Calculated properties

transition-state theory on ωB97M-V//r2SCAN+rVV10 predicts that the reaction O-H* + MoO2Cl2 → O-MoO2Cl* + HCl at a full inhibitor layer of 1,2-ethanedithiol (bound by ethanedithiol + OH* → C2H5S2* + H2O; 2.7 per nm²), less one molecule per cell, on a-Al2O3 with a surface OH coverage of 7.2 per nm² (supercell area 1.11 nm², p_gas = 10 Pa) (remark: not checked against measurements; one patch of a glass that a learned potential made; the slab has a lower form; with estimated vibrations) has a log10(k/s⁻¹) from the adsorbed state at 400 °C of 4.4.

r2SCAN+rVV10 gives an N atom (in C6H16HfN2; bonded to 2 C and Hf; one of 2 alike) of the adsorbed product of the step O-H* + O-Hf(NEtMe)3* → (O)2Hf(NEtMe)2* + HNEtMe (earlier: Hf(NEtMe)4 binds at O-H and loses NEtMe as HNEtMe) on α-cristobalite SiO2(101) with 4.9 single silanols per nm² (coverage 0.61 per nm²) (remark: the product may have lower forms) a N-C bond length (min) of 1.45 Å, a d_max(N–C) of 1.46 Å, an internuclear distance of the nitrogen-hafnium bond of 2.01 Å and a height z (z = 0 at the top heavy atom of the adsorbate-free surface) of 2.4 Å.

r2SCAN+rVV10 predicts that a freestanding (110)-oriented monoclinic Hf0.5Zr0.5O2 (P21/c) thin film with a thickness of 8 cation layers (plane-by-plane Hf/Zr ordering, uncovered surfaces) (remark: not checked against measurements) has an effective coordination number in cation layer 7, counted from the surface with the higher vacuum level of 6.5 and an effective coordination number in cation layer 8, counted from the surface with the higher vacuum level of 5.3.

LAK gives interstitial N atom in a symmetric Ru(0001)/amorphous HfO2/Ru(0001) structure (1.0 angstrom from the electrode's outer atomic plane at interface no. 1, 10.5×10¹³ per square centimetre) (remark: one site in one model) a number of electrons transferred from the defect to the electrode (Bader) of -1.15 and a Bader charge of the N atom of -1.25 e.

r²SCAN predicts that lithium niobate [R3c, no. 161] (LiNbO3-type phase, compressed in the [0001] direction under uniaxial stress conditions) (remark: past the first instability in r2SCAN) has a transverse strain along [2-1-10] at 18% compressive strain of 5.0 %, a transverse strain along [2-1-10] at 20% compressive strain of 5.4 %, a transverse strain along [2-1-10] at 22% compressive strain of 5.6 %, a transverse strain along [2-1-10] at 24% compressive strain of 5.5 %, a transverse strain along [2-1-10] at 26% compressive strain of 5.4 % and a transverse strain along [2-1-10] at 26.5% compressive strain of 5.4 %.

r²SCAN gives an O atom (bonded to 1 In, 1 Ga and 2 Zn; 2.62 Å from the defect) at an O vacancy holding one H (charge +1; as H on metal; the missing O was bonded to 1 In and 2 Zn; nearest metals Zn at 1.8 Å, In at 2.2 Å, Zn at 2.3 Å, In at 2.8 Å and Ga at 3.1 Å) in a-InGaZnO4 model prepared by cooling at 270 K/ps (remark: such values missed their lab check; a learned potential made the glass; includes a lasting rearrangement of the glass; the sign means little, as η is near 1) a NQCC C_Q for ¹⁷O of -3.24 MHz and a η (EFG) of 0.94.

r²SCAN gives wurtzite GaN alloyed with Sc at 41.7% of the cation sites ((0001) film, equibiaxial strain +2%, one SQS realization (Ga28Sc20N48), single polarization domain) (remark: not checked against measurements) a piezoelectric constant e33 of 2.72 C/m², a piezoelectric constant e31 of -0.46 C/m², a piezoelectric constant e15 of -0.11 C/m² and an effective piezoelectric stress coefficient e31,f of a clamped film of -2.53 C/m².

transition-state theory on rev-vdW-DF2//r2SCAN+rVV10 predicts that the reaction N-H* + HfCl4 → N-HfCl3* + HCl at a full inhibitor layer of butylamine (bound by BuNH2 → C4H11N*; 1.7 per nm²) on amorphous Si3N4 with 4.3 NH2 and 4.3 NH per nm² (1.16 nm² cell, gas at 10 Pa) (remark: not checked against measurements; its edge-sharing tetrahedra may be unusually reactive; no saddle was found; one patch of a glass that a learned potential made; the products lie above the transition state; the slab has a lower form; with estimated vibrations) has a log10 of the net turnover frequency in s⁻¹ at 150 °C, neglecting competing reactions of 3.9, a log10 of the net turnover frequency in s⁻¹ at 250 °C, neglecting competing reactions of 4.1 and a log10 of the net turnover frequency in s⁻¹ at 350 °C, neglecting competing reactions of 4.1.

optB88-vdW//rev-vdW-DF2 predicts that the surface reaction MoI2_ads → MoI_ads + I_ads on single-crystal Mo(111) (remark: this method puts whole depositions too far uphill) has a reaction energy with each species adsorbed separately of -0.05 eV.

RPBE//r2SCAN+rVV10 gives the rearranged, fluorinated (110) surface of rutile TiO2 with terminal and bridging fluorine, after adsorbing 3.5 molecules of HF per square nanometer (cell area 1.15 nm²) (remark: a rebuilt layer, which a real surface needn't reach; sensitive to the slab's thickness) a surface-modification-induced change in vacuum level relative to the electrostatic potential at the slab center of -0.47 eV.

r²SCAN gives an H-occupied O vacancy in amorphous Ga-Zn oxide with Ga:Zn = 2:1 (charge state +1, H bonded to two Ga atoms (1.59 and 1.99 Å), closest O 2.59 Å away from H) (remark: a learned potential made the glass; this method's wavenumbers just missed their lab check) a highest harmonic wavenumber of H of 1798 cm^-1 and a net charge on H by Bader partitioning of -0.42 e.

scalar-relativistic Hartree-Fock predicts that an isolated pair of neutral In and Sb atoms (lowest electronic state found, head-on collision, by centre-of-mass energy) (remark: not checked against measurements) has a classical turning point at 1 eV of 2.319 Å, a classical turning point at 3 eV of 2.115 Å, a classical turning point at 10 eV of 1.827 Å, a classical turning point at 30 eV of 1.538 Å, a classical turning point at 100 eV of 1.244 Å and a classical turning point at 300 eV of 0.997 Å.

r2SCAN ΔSCF on r2SCAN+rVV10 geometries gives an N atom (in C6H18N3Sn; bonded to 2 C and Sn, and to Ru of the surface; one of 2 alike) of reacted Sn(NMe2)4 (split into C6H18N3Sn (on Ru) and C2H6N (on Ru)) on pristine ruthenium (0001) substrate (coverage = 0.99/nm2) (remark: not checked against measurements; other products may be lower) a N 1s binding energy shift with respect to N bound to 2 C and one Sn in gas-phase TDMASn after adding the work function of the adsorbate-free surface of 0.08 eV, a ΔEB(N 1s), initial-state part (vs. N bound to 2 C and Sn in gas-phase Sn(NMe2)4, adsorbate-free surface WF added) of 2.45 eV and a final-state (screening) part of the N 1s shift (relative to N bonded to 2 C and Sn in gaseous Sn(NMe2)4, after adding the adsorbate-free surface's work function) of -2.37 eV.

r²SCAN gives Mo on Al's site at the antiphase boundary on (110) in RuAl [Pm-3m] (with a shift of 1/2[1-11], after sliding sideways from the ideal structure) (remark: not checked against measurements) a ΔE_seg (site adjacent to the fault plane, nearest position, negative = segregation favored) of 0.130 eV and a segregation energy at the lowest-energy site near the fault (negative = bound) of 0.021 eV.

rev-vdW-DF2 predicts that an ordered monolayer of the thiol C6H5F9S (R-SH → RS* + H*, R = 1H,1H,2H,2H-perfluorohexyl, H* on a surface anion) on bare m-HfO2(-111) surface (surface density 3.44 molecules per nm², 3 in each cell) (remark: this kind of calculation missed its lab check; protons moved, so the layer isn't quite the equation's product) has a film thickness from the topmost atom of the uncoated substrate to the topmost atom of the monolayer, ignoring hydrogen of 8.3 Å.

ωB97M-V//ωB97X-D3(BJ) predicts that the gas-phase dissociation Al(O)Me⁺ → AlO + CH3⁺ (remark: not checked against measurements) has an E_diss at 0 K of 3.72 eV.

RPBE//rev-vdW-DF2 gives cleavage of hydrogen from surface-bound SiH2I2, with SiHI2 and H both staying adsorbed, on CoSi2(111) terminated by silicon (remark: the saddle is mainly another motion than the bond's breaking; the reactant is unbound in this method, so this means little) an activation energy from the adsorbed reactant of 0.25 eV.

r2SCAN ΔSCF predicts that Au on Si's site next to a vacancy of Si in diamond cubic Si [Fd-3m] (charge -1, atom: Si with 3 Si at 2.36 to 2.43 Å and 1 Au at 2.65 Å, 2.1 Å from the defect) (remark: such values missed their lab check; one k-point can split like atoms by about 0.3 eV; the frozen core may make Si's shifts 10 to 20% too large) has a Si 2p core-level shift (CLS) referenced to the ideal bulk crystal of -0.23 eV, an initial-state Si 2p binding-energy shift with respect to the pristine crystal of 0.03 eV and a final-state term of the Si 2p CLS (referenced to the defect-free bulk) of -0.26 eV.

CCSD(T)//ωB97X-D3(BJ) predicts that electron ionization of gaseous RuF2(CO) with neutral loss of RuF2 to leave CO⁺ and 2 free electrons (remark: not checked against measurements) has a 0 K thermochemical limit for the reaction of 14.93 eV.

r2SCAN+rVV10 predicts that Na/Al co-substituted wurtzite ZnO with cation-site fractions of 4.17% Na and 4.17% Al (fully relaxed, single Zn44Na2Al2O48 SQS) (remark: not checked against measurements) has a squared thickness-mode coupling factor k_t² of 8.7 %.

transition-state theory on r2SCAN+rVV10 gives the reaction Mo(cht)(CO)3 → Mo(cht)(CO)3* (between the inhibitors; Mo(cht)(CO)3 = tricarbonyl(cycloheptatriene)molybdenum) at a full inhibitor layer of 3-hexyne (bound by hexyne → C6H9* + ½ H2; 3.4 per nm²), less one molecule per cell, on clean (110) surface of tungsten (supercell area 1.48 nm², p_gas = 10 Pa) (remark: not checked against measurements; from a constrained structure, not a true saddle; the top may be a constrained point on the way into the layer; with estimated vibrations) an activation energy for reaction out of the adsorbed state from the Arrhenius equation at 250 °C of 0.46 eV, a log10 of the prefactor of the reaction from the adsorbed state in s⁻¹ at 250 °C of 13.5, a log10(k/s⁻¹) from the adsorbed state at 250 °C of 9.0, a log10(k_−1/s⁻¹) for the reverse step at 250 °C of -18.1 and a log10 of the reaction probability at 250 °C of -3.5.

r2SCAN-D4//ωB97X-D3(BJ) gives the removal of one fluorine atom from an isolated SF6 molecule to leave SF5 (remark: not checked against measurements) a BDE at 0 K of 4.16 eV.

r2SCAN+rVV10 gives one HCl molecule in a-SiO2 with OH:Si = 1:6 (Si36O75H6 cell) (at the TS, bottleneck of one cell, ring = 10 Si + 10 O, d(bottleneck center–nearest atom) = 2.24 Å in the unperturbed host, guest–host d_min = 2.12 Å for H···O) (remark: the glass is a bond-switching model) a largest harmonic wavenumber of the guest species with the host immobilized of 2760 cm^-1, a 2nd highest harmonic frequency of the guest (host atoms fixed) of 430 cm^-1, a rigid-host harmonic frequency ω of guest mode 3 (in descending order of frequency) of 370 cm^-1, a harmonic wavenumber ν̃ of the 4th highest guest mode in a rigid glass matrix of 230 cm^-1 and a harmonic wavenumber ν̃ of the 5th highest guest mode in a rigid glass matrix of 90 cm^-1.

r2SCAN-D4//ωB97X-D3(BJ) predicts that the gas-phase dissociative electron attachment e⁻ + PH2(OEt) → PH2 + OEt⁻ (remark: not checked against measurements) has a 0 K thermochemical limit for the reaction of 1.55 eV.